Relaxed structures from a DFT study of interstitial H near the interface of amorphous ZrO2 on amorphous Al2O3

They can include metastable forms and reference structures, such as a clean host or a free molecule. Learned potentials proposed many of the starting structures, and made any amorphous part.

A periodic cell (Al52HO158Zr40, charge -2, net moment 1 μB), relaxed in r2SCAN:
251
Lattice="11 0 0 0 11 0 0 0 23.5601" pbc="T T T"
Al 7.757 5.632 0.046
Zr 1.192 9.444 0.043
O 0.724 4.488 0.088
Al 3.355 7.103 0.093
Zr 0.048 6.542 0.2
Zr 4.604 2.205 0.435
O 9.62 3.066 0.453
O 3.762 5.374 0.544
O 7.136 7.213 0.501
O 2.323 0.118 0.56
Zr 8.12 1.818 0.888
O 10.103 8.269 1.051
Zr 8.062 8.863 1.079
Zr 4.506 9.957 1.059
O 1.718 7.6 1.213
O 8.542 10.945 1.448
O 4.412 7.713 1.47
O 7.404 4.911 1.648
O 0.864 1.914 1.669
O 6.329 9.76 1.771
O 4.407 1.022 1.992
O 4.934 3.622 2.018
Zr 5.367 5.735 1.961
Zr 10.979 3.779 2.108
O 10.286 5.844 2.104
O 0.813 9.739 2.573
O 6.974 1.637 2.676
O 3.382 9.858 2.73
Zr 1.993 0.481 2.759
O 1.597 4.288 3.057
Zr 10.67 8.094 3.062
O 8.518 8.935 3.135
Zr 2.941 7.93 3.212
O 9.433 3.421 3.37
O 3.91 6.125 3.416
O 6.636 6.709 3.391
Zr 7.427 10.764 3.443
Zr 8.331 5.282 3.533
Zr 5.126 2.365 3.612
O 1.245 7.016 3.901
O 3.249 1.517 4.093
O 9.048 0.719 4.217
O 6.769 3.914 4.21
O 9.392 6.959 4.437
O 0.92 0.768 4.49
O 6.038 9.571 4.464
Zr 2.577 5.01 4.58
O 4.282 3.865 4.738
Zr 7.434 7.927 4.865
Zr 8.295 2.557 4.968
O 10.892 8.957 5.036
O 6.407 1.466 5.224
O 3.396 8.4 5.152
Zr 10.372 10.843 5.526
O 1.722 3.401 5.639
O 7.481 5.954 5.704
O 8.44 9.665 5.662
Zr 2.308 1.429 5.94
Zr 5.755 4.731 5.969
Zr 10.851 7.153 6.087
Zr 4.743 9.457 6.124
O 1.548 5.925 6.185
O 4.116 0.425 6.31
O 9.99 1.986 6.298
O 10.145 5.162 6.3
O 4.122 5.925 6.469
O 7.616 3.451 6.73
O 6.468 8.307 6.662
O 1.294 10.889 6.802
O 4.794 3.268 7.216
Zr 0.697 4.129 7.218
Zr 5.756 1.442 7.382
Zr 8.434 5.216 7.529
O 1.072 8.095 7.482
Zr 7.784 9.688 7.575
O 9.911 10.462 7.597
O 7.767 0.797 7.677
Zr 2.85 6.911 7.675
O 9.341 7.328 7.665
O 1.565 2.353 7.938
O 5.799 10.377 7.923
O 6.38 5.321 7.98
O 3.734 8.755 7.978
Zr 9.529 1.61 8.247
O 9.966 3.738 8.442
Zr 0.741 9.883 8.446
O 1.513 5.462 8.565
O 3.982 1.03 8.92
Zr 5.07 4.236 9.028
O 6.171 2.449 9.213
O 4.064 6.08 9.438
O 0.002 0.757 9.533
O 8.386 9.289 9.5
Zr 4.309 10.068 9.524
O 8.573 5.588 9.576
Zr 2.241 1.786 9.781
O 3.193 3.662 9.82
O 2.187 10.432 9.839
Zr 9.464 7.454 9.896
O 8.919 2.174 10.146
O 0.047 8.73 10.063
O 5.785 8.507 10.161
O 2.274 7.426 10.329
Zr 2.096 5.348 10.504
O 0.79 3.718 10.647
Zr 9.588 4.059 10.612
O 5.837 10.967 10.693
Zr 5.615 1.911 11.089
O 5.587 4.071 11.077
O 10.654 6.08 11.091
Zr 4.468 7.29 11.084
Zr 7.284 9.622 11.187
Zr 10.184 0.856 11.461
O 3.705 1.613 11.475
O 3.685 9.142 11.468
O 8.455 7.853 11.6
Zr 1.564 8.975 11.568
O 1.281 1.444 11.773
O 8.223 0.338 11.949
O 8.242 4.479 12.155
O 3.256 5.921 12.215
O 6.17 6.583 12.217
O 10.163 2.73 12.289
Al 6.519 4.851 12.282
O 10.935 10.11 12.313
Al 0.871 3.179 12.37
Al 2.734 1.229 12.921
O 6.467 2.113 12.933
Al 10.782 6.297 12.864
O 1.141 7.469 13.039
Al 7.561 7.361 13.12
O 0.687 4.796 13.204
O 6.97 9.11 13.173
O 2.111 10.471 13.398
Al 8.11 1.351 13.515
O 2.216 2.909 13.545
O 9.119 6.334 13.691
Al 2.75 6.599 13.808
O 4.234 0.653 13.851
O 9.808 0.742 13.881
O 6.624 4.642 14.045
Al 8.411 4.565 14.125
O 3.562 8.191 14.142
Al 0.316 10.674 14.063
Al 5.62 1.541 14.406
Al 3.576 10.012 14.425
O 8.64 2.833 14.464
O 7.029 0.478 14.72
O 4.388 5.88 14.676
Al 1.533 4.071 14.841
Al 6.865 9.709 14.839
O 6.787 7.32 14.908
O 0.86 1.191 15.077
Al 10.22 2.121 15.09
O 1.955 5.812 15.248
Al 4.924 7.546 15.185
Al 5.413 4.635 15.308
O 5.195 9.496 15.433
O 10.825 9.636 15.407
O 5.219 2.844 15.545
O 10.834 3.828 15.475
O 8.239 9.181 15.817
O 8.432 5.213 15.955
O 3.033 10.739 15.955
Al 8.213 7.308 16.079
Al 2.193 1.3 16.229
O 2.383 3.165 16.171
O 9.988 7.078 16.39
O 9.645 1.226 16.507
Al 9.33 10.424 16.54
Al 10.237 5.172 16.603
Al 0.059 8.457 16.706
O 4.345 7.395 16.854
Al 2.242 6.219 16.99
O 5.868 4.896 17.055
Al 4.357 10.268 17.161
O 5.263 0.735 17.341
Al 5.492 2.401 17.306
O 1.636 7.894 17.325
O 7.236 2.826 17.514
Al 7.653 4.623 17.487
O 0.706 5.473 17.537
O 7.377 7.173 17.672
Al 8.51 1.651 17.755
O 10.338 9.705 17.822
O 8.018 10.973 17.791
O 2.505 1.512 17.93
Al 2.54 3.353 17.965
O 3.198 5.156 18.048
Al 5.634 7.626 18.004
O 9.559 4.315 18.068
O 5.589 9.355 18.209
O 2.992 10.031 18.383
O 4.412 3.149 18.572
Al 4.91 4.967 18.633
Al 2.146 8.621 18.874
Al 6.957 10.2 18.921
O 1.155 3.511 19.126
Al 0.148 5.029 19.223
O 7.611 5.094 19.222
O 9.119 2.043 19.327
O 5.316 6.571 19.345
Al 2.707 0.467 19.447
Al 8.047 6.926 19.428
Al 10.696 10.346 19.458
O 9.783 6.745 19.598
O 0.871 0.602 19.695
O 7.787 8.838 19.698
Al 8.804 3.823 19.768
O 0.646 8.902 19.763
O 1.172 6.199 20.151
O 3.065 7.914 20.172
O 6.735 0.421 20.251
Al 1.003 2.26 20.379
O 5.346 4.415 20.441
O 2.757 1.976 20.455
Al 3.984 3.19 20.591
Al 0.021 7.483 20.573
O 9.496 10.818 20.648
Al 8.272 1.278 20.746
O 10.248 4.235 20.717
O 3.833 10.632 20.696
Al 2.733 6.296 21.017
O 7.841 3.041 21.064
O 7.294 6.938 21.119
Al 5.753 6.054 21.172
O 2.986 4.499 21.34
Al 5.323 0.268 21.439
Al 7.303 8.663 21.402
Al 3.996 8.889 21.367
O 5.087 2.2 21.585
O 5.717 9.341 21.627
Al 6.386 3.438 21.88
O 4.358 6.905 21.916
H 1.543 9.977 21.865
O 0.42 2.362 22.066
O 0.002 7.986 22.262
Al 9.48 10.672 22.416
O 8.366 1.013 22.526
Al 10.339 3.843 22.523
O 6.428 5.056 22.58
O 8.403 9.288 22.618
O 1.983 6.356 22.657
O 9.408 5.474 22.961
Al 2.496 4.526 23.112
O 3.295 8.886 23.066
O 5.117 0.314 23.211
O 10.913 0.021 23.324
O 2.737 2.746 23.419
Al 1.219 1.482 23.501
O 6.552 2.697 23.546

A periodic cell (Al52HO158Zr40, charge +1), relaxed in r2SCAN:
251
Lattice="11 0 0 0 11 0 0 0 23.5601" pbc="T T T"
Al 1.504 1.878 0.075
Zr 10.981 6.576 0.112
Al 3.314 7.239 0.095
O 0.745 4.529 0.163
Zr 4.779 2.266 0.406
O 7.17 7.226 0.537
O 2.19 0.299 0.554
O 9.669 3.052 0.633
O 3.74 5.531 0.596
Zr 1.158 9.535 0.56
Zr 8.22 1.719 0.779
O 9.035 10.839 0.808
O 10.191 8.333 1.046
Zr 8.093 8.922 1.04
Zr 4.603 10.011 1.075
O 1.722 7.648 1.286
O 4.472 7.842 1.428
O 7.419 4.969 1.617
O 0.993 2.112 1.778
O 6.48 9.952 1.768
Zr 5.377 5.833 1.883
O 4.407 1.064 1.976
O 5.054 3.672 1.978
O 10.164 5.905 2.138
Zr 0.028 3.922 2.242
O 7.072 1.513 2.517
O 0.706 9.931 2.468
O 3.265 9.883 2.596
Zr 2.134 0.675 2.82
O 1.632 4.463 3.135
Zr 10.619 8.091 3.095
O 8.552 9.032 3.103
Zr 2.99 7.945 3.265
Zr 8.287 5.351 3.402
O 3.971 6.174 3.391
O 6.671 6.737 3.376
Zr 5.263 2.396 3.561
O 9.543 3.662 3.656
Zr 7.38 10.764 3.674
O 1.243 7.148 3.924
O 9.139 0.761 4.148
O 3.393 1.59 4.148
O 6.955 3.879 4.201
O 9.376 6.989 4.413
O 1.043 0.804 4.514
O 5.989 9.486 4.464
O 4.449 3.9 4.684
Zr 2.733 5.022 4.683
Zr 7.457 7.926 4.901
Zr 8.411 2.511 5.02
O 10.857 8.986 5.019
O 6.563 1.347 5.055
O 3.406 8.44 5.156
Zr 10.445 10.878 5.518
O 8.37 9.784 5.592
O 1.866 3.409 5.671
O 7.513 5.955 5.69
Zr 2.404 1.424 6.037
Zr 5.835 4.725 6.002
Zr 10.895 7.164 6.095
O 1.592 5.937 6.182
Zr 4.765 9.422 6.212
O 4.202 0.399 6.314
O 10.05 1.978 6.29
O 10.185 5.187 6.307
O 4.144 5.895 6.446
O 7.698 3.449 6.704
O 6.526 8.294 6.686
O 1.335 10.875 6.798
O 4.857 3.228 7.197
Zr 0.73 4.122 7.215
Zr 5.755 1.403 7.522
Zr 8.487 5.243 7.548
O 1.096 8.092 7.48
O 9.342 7.36 7.626
Zr 7.828 9.702 7.591
O 9.931 10.462 7.554
O 7.786 0.816 7.673
Zr 2.854 6.895 7.73
O 1.569 2.326 7.929
O 6.416 5.285 7.978
O 3.756 8.734 7.993
O 5.842 10.336 7.97
Zr 9.559 1.622 8.277
O 9.992 3.74 8.431
Zr 0.747 9.887 8.471
O 1.522 5.435 8.559
O 3.996 1.014 8.896
Zr 5.078 4.217 9.047
O 6.18 2.428 9.26
O 4.092 6.059 9.426
O 10.999 0.739 9.533
O 8.405 9.311 9.507
O 8.595 5.603 9.566
Zr 4.308 10.053 9.58
Zr 2.228 1.785 9.816
O 3.204 3.645 9.793
O 2.192 10.445 9.835
Zr 9.466 7.462 9.921
O 8.933 2.174 10.137
O 0.061 8.718 10.051
O 5.787 8.509 10.172
O 2.284 7.409 10.271
Zr 2.095 5.338 10.521
O 0.814 3.688 10.64
Zr 9.595 4.062 10.633
O 5.82 10.969 10.709
O 5.567 4.059 11.088
O 10.656 6.062 11.087
Zr 4.483 7.272 11.086
Zr 5.599 1.904 11.156
Zr 7.28 9.628 11.203
Zr 10.164 0.857 11.49
O 3.681 1.587 11.475
O 3.671 9.119 11.462
O 8.462 7.854 11.605
Zr 1.552 8.952 11.59
O 1.269 1.429 11.782
O 8.188 0.36 11.944
O 8.227 4.46 12.136
O 3.25 5.914 12.193
O 6.174 6.572 12.201
O 10.167 2.747 12.287
Al 6.508 4.841 12.289
O 10.925 10.096 12.297
Al 0.878 3.172 12.381
Al 2.715 1.208 12.945
Al 10.771 6.279 12.869
O 6.435 2.105 12.974
O 1.127 7.458 13.014
Al 7.552 7.351 13.125
O 0.711 4.798 13.188
O 6.962 9.102 13.167
O 2.09 10.447 13.406
Al 8.08 1.332 13.538
O 2.216 2.896 13.555
O 9.106 6.305 13.683
O 9.801 0.74 13.839
Al 2.742 6.573 13.799
O 4.213 0.624 13.858
O 6.611 4.625 14.046
Al 8.396 4.547 14.136
O 3.53 8.173 14.125
Al 0.298 10.658 14.062
Al 5.589 1.508 14.443
Al 3.553 9.99 14.449
O 8.623 2.815 14.459
O 4.375 5.86 14.636
O 7.006 0.45 14.735
Al 6.825 9.679 14.845
Al 1.532 4.069 14.854
O 6.757 7.305 14.889
O 0.836 1.18 15.068
Al 10.207 2.114 15.073
O 1.954 5.814 15.244
Al 4.887 7.528 15.169
Al 5.375 4.606 15.29
O 5.155 9.461 15.429
O 10.783 9.622 15.396
O 10.817 3.825 15.454
O 5.181 2.822 15.553
O 8.202 9.154 15.819
O 8.411 5.187 15.96
O 2.988 10.737 15.977
Al 8.167 7.296 16.078
O 2.37 3.147 16.181
Al 2.134 1.297 16.255
O 9.941 7.071 16.387
O 9.605 1.193 16.465
Al 9.295 10.397 16.523
Al 10.223 5.176 16.585
Al 0.022 8.444 16.692
O 4.242 7.33 16.83
O 5.802 4.859 17.05
Al 2.284 6.266 16.981
Al 4.253 10.308 17.221
Al 5.449 2.412 17.323
O 5.209 0.741 17.383
O 1.589 7.919 17.36
O 7.207 2.816 17.496
Al 7.587 4.613 17.459
O 0.713 5.496 17.483
O 7.271 7.134 17.631
Al 8.464 1.621 17.698
O 10.318 9.706 17.821
O 7.962 10.948 17.763
O 2.361 1.516 17.977
Al 2.493 3.364 17.97
Al 5.537 7.613 17.983
O 9.595 4.316 18.089
O 3.158 5.154 18.073
O 5.462 9.339 18.197
O 2.891 10.092 18.456
O 4.353 3.133 18.602
Al 4.86 4.956 18.636
Al 2.039 8.672 18.903
Al 6.856 10.192 18.864
O 1.125 3.54 19.119
Al 0.122 5.033 19.133
O 7.575 5.062 19.184
O 9.123 1.993 19.257
O 5.242 6.577 19.35
Al 7.944 6.882 19.384
Al 2.572 0.536 19.515
O 9.69 6.677 19.513
Al 10.568 10.365 19.461
O 7.632 8.777 19.622
Al 8.806 3.78 19.715
O 0.749 0.612 19.924
O 0.561 8.948 19.862
O 1.083 6.198 20.134
O 6.619 0.412 20.209
O 2.964 7.955 20.196
O 2.636 2.051 20.523
Al 0.855 2.393 20.455
O 5.276 4.44 20.454
Al 10.88 7.449 20.491
Al 8.199 1.252 20.624
Al 3.894 3.234 20.622
O 9.295 10.726 20.593
O 10.282 3.995 20.766
O 3.656 10.683 20.805
O 7.707 3.018 20.88
Al 2.626 6.349 21.006
O 7.224 6.9 21.121
Al 5.644 6.087 21.176
Al 7.174 8.641 21.319
Al 5.234 0.28 21.408
O 2.936 4.585 21.383
Al 3.897 8.919 21.389
O 5.011 2.241 21.629
O 5.606 9.364 21.591
Al 6.352 3.476 21.79
H 0.543 10.814 21.769
O 4.287 7.002 21.948
O 10.694 7.76 22.175
O 0.481 2.349 22.257
O 8.468 1.16 22.374
Al 9.312 10.62 22.442
Al 10.333 3.79 22.628
O 6.313 5.067 22.607
O 8.223 9.243 22.552
O 0.1 10.527 22.591
O 1.931 6.458 22.682
O 9.37 5.363 22.968
O 3.134 9.021 23.095
O 5.154 0.334 23.206
Al 2.516 4.68 23.155
O 6.684 2.719 23.461
O 2.918 2.948 23.5
Al 7.717 5.651 23.524

A periodic cell (Al52HO158Zr40, charge +1), relaxed in r2SCAN:
251
Lattice="11 0 0 0 11 0 0 0 23.5601" pbc="T T T"
Al 3.308 7.162 0.097
O 0.736 4.518 0.192
Zr 0.047 6.56 0.195
Zr 4.689 2.241 0.406
Zr 1.135 9.483 0.375
O 7.137 7.254 0.498
O 2.36 0.156 0.605
O 9.616 3.109 0.588
O 3.766 5.437 0.561
Zr 8.162 1.772 0.803
O 8.926 10.885 0.906
Zr 8.06 8.94 1.047
O 10.12 8.283 1.061
Zr 4.537 9.997 1.086
O 1.708 7.569 1.279
O 4.431 7.802 1.42
O 7.444 4.982 1.577
O 0.896 1.948 1.682
O 6.42 9.931 1.783
Zr 5.376 5.796 1.884
O 4.405 1.06 1.991
O 5.044 3.653 1.98
O 10.207 5.845 2.121
Zr 0.051 3.809 2.203
O 0.78 9.837 2.388
O 7.05 1.524 2.555
O 3.369 9.867 2.745
Zr 2.126 0.599 2.788
O 1.661 4.354 3.094
Zr 10.634 8.111 3.073
O 8.528 9.028 3.106
Zr 2.977 7.927 3.274
Zr 8.323 5.339 3.369
O 3.957 6.148 3.376
O 6.678 6.708 3.364
Zr 5.239 2.371 3.56
O 9.54 3.621 3.614
Zr 7.365 10.75 3.659
O 1.226 7.112 3.928
O 3.357 1.582 4.128
O 9.117 0.747 4.152
O 6.965 3.887 4.185
O 9.38 6.98 4.384
O 1.019 0.761 4.483
O 5.987 9.473 4.473
Zr 2.721 4.984 4.649
O 4.447 3.885 4.681
Zr 7.459 7.909 4.89
Zr 8.396 2.504 5.004
O 10.863 8.989 4.992
O 6.541 1.35 5.084
O 3.407 8.345 5.205
Zr 10.425 10.87 5.516
O 8.376 9.763 5.594
O 1.845 3.391 5.657
O 7.524 5.953 5.69
Zr 2.385 1.407 5.999
Zr 5.849 4.713 5.984
Zr 10.911 7.149 6.056
O 1.601 5.915 6.159
Zr 4.761 9.406 6.199
O 4.184 0.385 6.301
O 10.045 1.97 6.281
O 10.192 5.181 6.29
O 4.156 5.863 6.445
O 7.704 3.448 6.692
O 6.524 8.282 6.682
O 1.324 10.867 6.786
O 4.865 3.224 7.184
Zr 0.736 4.119 7.209
Zr 5.756 1.396 7.486
Zr 8.496 5.249 7.538
O 1.098 8.083 7.452
O 9.349 7.351 7.621
Zr 7.824 9.689 7.584
O 9.929 10.452 7.556
O 7.786 0.807 7.668
Zr 2.872 6.891 7.677
O 1.572 2.323 7.922
O 6.427 5.283 7.969
O 3.758 8.727 7.998
O 5.837 10.331 7.954
Zr 9.555 1.62 8.265
O 9.998 3.743 8.424
O 1.537 5.446 8.543
Zr 0.75 9.873 8.453
O 3.998 1.009 8.887
Zr 5.087 4.219 9.025
O 6.181 2.426 9.238
O 4.092 6.063 9.419
O 0 0.738 9.524
O 8.407 9.31 9.505
O 8.599 5.603 9.564
Zr 4.314 10.053 9.568
Zr 2.243 1.781 9.795
O 3.212 3.644 9.782
O 2.194 10.437 9.828
Zr 9.468 7.463 9.914
O 0.066 8.717 10.045
O 8.935 2.182 10.13
O 5.795 8.511 10.171
O 2.287 7.412 10.294
Zr 2.115 5.342 10.499
O 0.816 3.713 10.64
Zr 9.601 4.069 10.624
O 5.83 10.972 10.699
Zr 5.617 1.91 11.132
O 5.588 4.067 11.07
O 10.654 6.075 11.092
Zr 4.487 7.275 11.078
Zr 7.288 9.634 11.198
Zr 10.177 0.861 11.471
O 3.7 1.595 11.465
O 3.681 9.124 11.464
O 8.463 7.862 11.605
Zr 1.563 8.958 11.575
O 1.282 1.442 11.769
O 8.203 0.365 11.943
O 8.242 4.475 12.143
O 3.259 5.917 12.2
O 6.176 6.579 12.209
O 10.173 2.744 12.28
Al 6.519 4.847 12.283
O 10.937 10.108 12.295
Al 0.883 3.183 12.372
Al 2.731 1.225 12.93
Al 10.78 6.291 12.869
O 6.457 2.127 12.959
O 1.14 7.467 13.025
Al 7.556 7.362 13.123
O 0.695 4.798 13.206
O 6.961 9.113 13.171
O 2.103 10.469 13.409
Al 8.1 1.353 13.527
O 2.225 2.909 13.545
O 9.112 6.327 13.692
Al 2.751 6.594 13.796
O 4.229 0.646 13.855
O 9.806 0.749 13.854
O 6.621 4.639 14.047
Al 0.31 10.679 14.049
Al 8.406 4.567 14.131
O 3.547 8.194 14.143
Al 5.608 1.537 14.421
Al 3.562 10.016 14.448
O 8.643 2.838 14.46
O 7.018 0.476 14.733
O 4.388 5.875 14.66
Al 1.545 4.079 14.844
Al 6.836 9.705 14.84
O 6.765 7.324 14.906
O 0.845 1.197 15.066
Al 10.22 2.132 15.075
O 1.966 5.825 15.242
Al 4.903 7.542 15.178
Al 5.4 4.624 15.302
O 10.797 9.649 15.393
O 10.843 3.834 15.486
O 5.17 9.498 15.455
O 5.221 2.832 15.568
O 8.21 9.181 15.82
O 8.426 5.208 15.969
O 3.018 10.769 15.984
Al 8.185 7.319 16.076
O 2.399 3.149 16.173
Al 2.135 1.306 16.254
O 9.956 7.1 16.384
O 9.627 1.222 16.479
Al 9.31 10.426 16.501
Al 10.243 5.201 16.582
Al 0.049 8.461 16.673
O 4.277 7.362 16.845
Al 2.297 6.295 16.968
O 5.829 4.878 17.068
Al 4.311 10.303 17.196
Al 5.485 2.426 17.334
O 1.625 7.963 17.339
O 5.218 0.76 17.453
O 7.238 2.85 17.546
Al 7.617 4.664 17.493
O 0.714 5.578 17.494
Al 8.498 1.65 17.724
O 7.328 7.151 17.659
O 10.324 9.716 17.804
O 7.999 10.976 17.783
O 2.272 1.523 17.994
Al 2.502 3.388 17.95
O 3.173 5.176 18.046
Al 5.584 7.619 17.99
O 9.613 4.38 18.106
O 5.515 9.346 18.207
O 2.94 10.111 18.449
O 4.339 3.139 18.587
Al 4.86 4.974 18.631
Al 2.09 8.684 18.893
Al 6.889 10.217 18.881
O 1.142 3.633 19.082
Al 0.123 5.144 19.148
O 7.63 5.112 19.229
O 9.178 2.01 19.282
O 5.268 6.584 19.348
Al 8.018 6.932 19.425
Al 10.507 10.293 19.446
Al 2.671 0.556 19.495
O 7.723 8.836 19.645
Al 8.838 3.805 19.73
O 9.763 6.76 19.657
O 0.608 8.984 19.847
O 0.767 0.588 20.023
O 6.678 0.417 20.24
O 1.125 6.237 20.181
O 3.001 7.954 20.187
O 5.293 4.438 20.432
O 2.628 2.067 20.487
Al 0.897 2.618 20.48
Al 3.928 3.222 20.593
Al 10.996 7.526 20.634
Al 8.252 1.266 20.669
O 10.331 4.055 20.747
O 9.393 10.769 20.671
O 3.695 10.691 20.802
O 7.753 3.034 20.905
H 0.693 0.314 20.972
Al 2.688 6.325 21.027
O 7.253 6.959 21.124
Al 5.702 6.088 21.154
Al 5.274 0.282 21.431
O 2.936 4.527 21.364
Al 7.249 8.698 21.351
Al 3.941 8.898 21.386
O 5.028 2.221 21.589
O 5.649 9.368 21.599
Al 6.367 3.461 21.8
O 4.313 6.959 21.928
O 0.475 2.435 22.204
O 0.056 8.026 22.322
O 8.466 1.175 22.417
Al 10.336 3.84 22.632
O 6.387 5.072 22.555
O 8.351 9.272 22.561
Al 9.425 10.706 22.556
O 1.958 6.359 22.686
O 9.421 5.473 22.918
O 0.186 10.928 22.863
O 3.123 8.945 23.052
O 5.145 0.326 23.219
Al 2.499 4.567 23.153
Al 1.351 1.557 23.525
O 6.613 2.715 23.467
O 2.804 2.796 23.466
Al 7.747 5.701 23.499
